First-principles data

r2SCAN run on FeBi2LaO6 (R3), at 20 GPa finished: net magnetization = 0.50 μB/atom